Co2Mo2W (110) surface (space group #107), 8.8-Å-thick slab
functional: PBEsol
work function Φ: 4.9 eV